First-principles data

* PdLiKF$_{6}$ (P312): mBEEF enthalpy of formation -2.36 eV/atom
* BiTi$_{2}$Sc$_{2}$Sb (I4mm): r²SCAN enthalpy of formation -0.65 eV/atom
* GaMo$_{4}$GeC$_{2}$ (P$\bar{6}$m2): PBEsol enthalpy of formation -0.18 eV/atom
* PbSn$_{3}$Te$_{4}$ (Pm$\bar{3}$m): rVV10+SOC enthalpy of formation -0.30 eV/atom
* WSn$_{3}$S$_{6}$Se$_{2}$ (P3m1): mBEEF (remark: doubtful: it includes the strain energy of another functional's geometry) enthalpy of formation -0.31 eV/atom
* BaRuN (P42/mmc): MS-B86bl (remark: doubtful: it includes the strain energy of another functional's geometry) enthalpy of formation -0.08 eV/atom
* Nb$_{2}$Hf$_{2}$N$_{3}$ (I4/mmm): optPBE-vdW (remark: doubtful: it includes the strain energy of another functional's geometry) enthalpy of formation -1.44 eV/atom
* MgCdZr2Zn2 (Imma): AM05 (remark: doubtful: it includes the strain energy of another functional's geometry) enthalpy of formation -0.14 eV/atom